ZnGeN2 in R-3m by PET-OMAD-S+D3(BJ) (machine-learned potential) → E_form -0.06 eV/atom
ZrTaAu₈ in Cmmm by PBEsol → E_form -0.17 eV/atom